With r2SCAN+rVV10, we obtain for one Co atom on free-standing pristine monolayer 1H-WSe<sub>2</sub>, at 6% biaxial tension (remark: not checked against measurements; may not be converged; a trap on the path costs more to leave; assumes that the spin changes freely) a through-sheet diffusion barrier from where the atom lands of 0.16 eV.
Calculations on one Nb atom on free-standing pristine graphene with HSE06+rVV10 on r2SCAN+rVV10 geometries (remark: not checked against measurements; assumes that the spin changes freely) yield a through-sheet diffusion barrier from where the atom lands of 7.21 eV.